DFT results

formula  space group  case  functional  remark  highest optical phonon frequency at Γ [cm^-1]
YInSc2Ga2N6  Cm  -  r2SCAN  without LO-TO splitting  719
Ba2PdSe  R-3m  -  r2SCAN  without LO-TO splitting  120
TaSTe  F-43m  -  PBEsol  without LO-TO splitting  387
KLiGa2S4  I-4  -  PET-OMAD-S (machine-learned potential)  without LO-TO splitting  361
Hf5Pd3  P4/mmm  in the Hf5Ni3 lattice  r2SCAN  without LO-TO splitting  189
SrSnZnSb2  Cmc2_1  -  PBEsol  without LO-TO splitting  160
Zn2SiGeSe6  R3  -  LDA  without LO-TO splitting  369
Ga3Al3P2Sb4  P3m1  -  r2SCAN  without LO-TO splitting  419